DFT results

Q: What does DFT-PBEsol give for orthorhombic cadmium manganese zinc sulfide (CdMnZnS3) in Imm2 (-0.75% biaxial strain in the (001) plane)?
A: The lattice constant a is 3.840 Å, the lattice constant b is 3.857 Å, the lattice constant c is 16.99 Å, the density is 4.341 g/cm³, the mean distance to the nearest neighbour is 2.360 Å and the shortest distance from Zn to its first shell of neighbours is 2.325 Å.

Q: What does WC give for In2O in Pn-3m?
A: The density of states within about 0.2 eV of the Fermi level is 0.511 states/eV per atom.

Task: estimate the DFT-PBEsol result for monoclinic hafnium niobium vanadium nitride (Hf2NbVN4) in C2/m (-0.8% uniaxial strain along [010]).
Answer: volume 10.5 Å³/atom

Task: estimate the DFT-PBEsol result for AgNiPCl in R3m.
Answer: volume 16.3 Å³/atom

Task: estimate the DFT-PBE result for hexagonal vanadium molybdenum nitride (VMoN2) in P-6m2.
Answer: formation energy -0.65 eV/atom

Q: What does PET-OMAD-S (machine-learned potential) give for tetragonal zinc silver aluminum arsenide (Zn2Ag2AlAs) in P4mm?
A: The volume is 16.9 Å³/atom.

Q: What does MACE-MPA-0 (machine-learned potential) give for tetragonal zirconium niobium nitride (ZrNbN2) in P4/mmm?
A: The formation energy is -1.34 eV/atom.

Q: What does DFT-PBE give for tetragonal lithium zinc cadmium phosphide (Li2ZnCdP2) in P-4m2 (+2% uniaxial strain along [100], other dimensions held)?
A: The mean distance to the nearest neighbour is 2.557 Å, the shortest distance from Zn to its first shell of neighbours is 2.512 Å and the longest distance from Zn to its first shell of neighbours is 2.547 Å.

Q: What does DFT-PBEsol give for tetragonal barium strontium titanium oxide (BaSrTi2O6) in P4/mmm?
A: The electron effective mass is 0.55 m_e.

Task: estimate the DFT (LDA) result for rhombohedral ordered Mg0.5Hg0.5S in R3m (-1.6% uniaxial strain along [11-20]).
Answer: lowest optical phonon at the zone centre (negative if imaginary) 42.09 cm⁻¹

Task: estimate the PET-MAD-S 1.6 (machine-learned potential) result for orthorhombic As2 Mg1 Si1 in Pna2_1.
Answer: shear modulus (Hill average) 30.97 GPa, Young's modulus (Hill average) 79.40 GPa, Poisson's ratio (Hill average) 0.282, longitudinal speed of sound in a polycrystal 5.352 km/s, transverse speed of sound in a polycrystal 2.949 km/s and elastic Debye temperature 341.2 K

Q: What does AM05 give for rhombohedral C1 Si1 Ta1 V1 in R3m?
A: The calculated band gap is 0.00 eV.

Q: What does DFT-PBE give for a sheet of TiSnSe4 (+1.5% biaxial strain in its plane)?
A: The work function is 5.71 eV.

Task: estimate the MACE-MPA-0+D3(BJ) (machine-learned potential) result for tetragonal zinc tin oxide (ZnSnO2) in P4mm (remark: without LO-TO splitting).
Answer: highest zone-center phonon 532 cm-1

Q: What does HSE06@PBE give for monoclinic ordered Mg0.375Zn0.625O in Pm?
A: The calculated band gap is 3.23 eV.

Q: What does DFT-PBEsol give for tetragonal Sb1 Te4 in P4/mcc (+1.6% biaxial strain in the (001) plane)?
A: The mean in-plane stress, positive in tension is 1.836 GPa.